Calculated properties

With r²SCAN, we obtain for orthorhombic InCoGe [Pnma, no. 62] (remark: the magnetic order is undecided) a largest atomic magnetic moment of 0.30 Bohr magnetons, a saturation magnetisation μ_0M_s of 0.07 T, a Fermi-level spin polarization magnitude of 6 % and an energy by which FM order is favored over the best competing order of 1 meV per magnetic atom. With r2SCAN+U, we obtain for B-phase vanadium dioxide a largest atomic magnetic moment of 1.05 Bohr magnetons, a saturation magnetisation μ_0M_s of 0.34 T, a Fermi-level spin polarization magnitude of 100 % and an energy by which FM order is favored over the best competing order of 7 meV per magnetic atom. Calculations on hexagonal V$_{3}$AsTe$_{3}$ [P6$_{3}$/m, no. 176] with r2SCAN+rVV10 yield a largest atomic magnetic moment of 1.73 Bohr magnetons, a saturation magnetisation μ_0M_s of 0.00 T, a Fermi-level spin polarization magnitude of 0.00 % and an energy by which FM order is favored over the best competing order of -60 meV per magnetic atom. With r2SCAN+U, we obtain for orthorhombic V$_{2}$LiO$_{5}$ [Pmn2$_{1}$, no. 31] a largest atomic magnetic moment of 0.64 Bohr magnetons, a saturation magnetisation μ_0M_s of 0.00 T and an energy by which FM order is favored over the best competing order of -16 meV per magnetic atom.